DFT results

- Th4Co17Ir3 (P-62m): DFT-r2SCAN net spin moment 1.13 μ_B/atom
- C$_{2}$In$_{2}$TaTi$_{2}$ (R$\bar{3}$m): DFT-PBEsol net spin moment 0.00 μ_B/atom
- Al$_{3}$BC$_{36}$Si$_{33}$ (Cm): DFT-r2SCAN net spin moment 0.00 μ_B/atom
- KN$_{16}$Ta$_{4}$W$_{8}$ (P$\bar{3}$m1): DFT-r2SCAN net spin moment 0.00 μ_B/atom